Calculated properties

Calculations on an isolated Ge solute atom in β-niobium subcarbide with r²SCAN yield a ΔH_sol(Ge on Nb site) of 3.11 eV, a solution energy of Ge on the Nb site at saturation of 4.36 eV and a ΔV per Ge-for-Nb substitution of -0.6 Å^3.